KNiF3(100)/GaAs(100) by r²SCAN+rVV10 → interfacial work of separation 1.06 J/m2, shortest interatomic distance across the interface 1.96 angstrom, interface dipole potential step ΔV 0.315 eV
Ba3ZnNb2O9 (space group P-3m1) by r2SCAN meta-GGA → enthalpy of formation -3.02 eV atom⁻¹
ZrSi2(001) on top of Al4CO4(010) by r²SCAN+rVV10 with HSE06 band edges (remark: this method failed a lab check: a barrier's change between two metals on one substrate) → Schottky barrier to the conduction band 1.54 eV, Schottky barrier to the valence band 3.67 eV
In(110)/TbMg(100) by r²SCAN+rVV10 → interfacial work of separation 2.29 J/m2, shortest interatomic distance across the interface 3.08 angstrom, contact potential difference 1.19 eV
MgTiO3(01-12) with a WS2(0001) overlayer, coincidence cell 2 by r²SCAN+rVV10 with HSE06 band edges → valence band offset (WS2 relative to MgTiO3) 2.29 eV, conduction band offset (WS2 relative to MgTiO3) -1.47 eV
MgAs4(100)/Ge(110) by r²SCAN+rVV10 → interfacial work of separation 1.02 J/m2, shortest interatomic distance across the interface 2.42 angstrom, interface dipole potential step ΔV -0.737 eV
Dion–Jacobson layered perovskite RbLaNb2O7 (space group P4/mmm) by an optimally tuned hybrid (PBE-based, with a spin-orbit correction) → calculated E_g,dir − E_g,fund (OT hybrid functional) 0.20 eV
P31c Ge3N4(10-10) on F-43m GaAs(110) by r²SCAN+rVV10 with HSE06 band edges → valence band offset (Ge3N4 relative to GaAs) -0.893 eV, conduction band offset (Ge3N4 relative to GaAs) 1.62 eV
Pt(001)/ScPO4(100) (zircon structure) by r²SCAN+rVV10 → separation between the metal and substrate slabs 2.01 angstrom
Nd2O3(0001)/Bi2Te3(0001) by r²SCAN+rVV10 → interfacial work of separation 0.307 J/m2, shortest interatomic distance across the interface 3.25 angstrom, interface dipole potential step ΔV 0.00856 eV
Ba4Sb2O(101) with an AlN(11-20) overlayer by r²SCAN+rVV10 with HSE06 band edges → valence band offset (AlN relative to Ba4Sb2O) -2.61 eV, conduction band offset (AlN relative to Ba4Sb2O) 2.08 eV
Fe(100)/MnAs(10-10) by r²SCAN+rVV10 → interfacial work of separation 2.27 J/m2, shortest interatomic distance across the interface 2.39 angstrom, contact potential difference -1.05 eV
Fm-3m Ag(111) on P-3m1 Ho2O2Se(0001) by r²SCAN+rVV10 with HSE06 band edges (remark: this method failed a lab check: a barrier's change between two metals on one substrate; 4f levels left out) → Schottky barrier to the conduction band 1.65 eV, Schottky barrier to the valence band 1.31 eV
Pmmn CuTe(001) on Fd-3m LaPt2(100) by r²SCAN+rVV10 → shortest interatomic distance across the interface 2.57 angstrom, contact potential difference 2.46 eV
NiAl(110) on Hf-ended SrHfO3(101) (orthorhombic perovskite structure) by r²SCAN+rVV10 (remark: this method failed a lab check: a work of adhesion's change between two substrates) → interfacial work of separation 1.53 J/m2, adhesion work (no more than twice the surface energy of the metal) 1.53 J/m2, θ_c 103 °
Fm-3m SrSe(100) on P63/mmc MoSe2(0001) by r²SCAN+rVV10 → interfacial work of separation 0.349 J/m2, shortest interatomic distance across the interface 3.44 angstrom, interface dipole potential step ΔV -0.194 eV
WSi2N4/In2Se3-oct bilayer by HSE06 with r²SCAN's spin-orbit shift → calculated band gap of In2Se3-oct 1.50 eV, calculated band gap of WSi2N4 2.73 eV
Pt on Ga2AsSb(110) by r2SCAN meta-GGA → interface energy -1.34 J/m2
TaNi3(100) on top of MnF2(100) by r²SCAN+rVV10 with HSE06 band edges (remark: this method failed a lab check: a barrier's change between two metals on one substrate) → Schottky barrier to the conduction band 2.92 eV, Schottky barrier to the valence band 1.90 eV
Cmcm InVO4(011) on Pn-3m Cu2O(111) by r²SCAN+rVV10 with HSE06 band edges → valence band offset (InVO4 relative to Cu2O) -2.74 eV, conduction band offset (InVO4 relative to Cu2O) -0.0392 eV
P42/mnm GeO2(100) on Pbcn AlTaO4(010), fit 2 by r²SCAN+rVV10 → interfacial work of separation 0.671 J/m2, shortest interatomic distance across the interface 1.77 angstrom, interface dipole potential step ΔV 0.417 eV
P4/mmm TaRu(101) on Cc Cu2SiSe3(010) by r²SCAN+rVV10 with HSE06 band edges (remark: this method failed a lab check: a barrier's change between two metals on one substrate) → Schottky barrier to the conduction band 0.331 eV, Schottky barrier to the valence band 1.08 eV
Fm-3m TiC(100) on P63cm YInO3(10-10) by r²SCAN+rVV10 (remark: this method failed a lab check: work of separation) → interfacial work of separation 1.09 J/m2
NbC(100)/1L-HfSe2 contact by r²SCAN+rVV10 with HSE06 band edges (remark: this method failed a lab check: a barrier's change between two contacts, against spectra) → Schottky barrier to the conduction band 0.199 eV, Schottky barrier to the valence band 0.937 eV